Ir9Cd2Mg [#44]
functional: r²SCAN
mean distance from Cd to its 12 nearest neighbours: 2.781 Å